First-principles data

## As₃Bi₅Se₁₂ [Pm, #6]
DFT (LDA) results
remark: doubtful: it includes the strain energy of another functional's geometry
enthalpy of mixing ΔH_mix from the Pnma end members Bi₂Se₃ and As₂Se₃: 33.67 meV/atom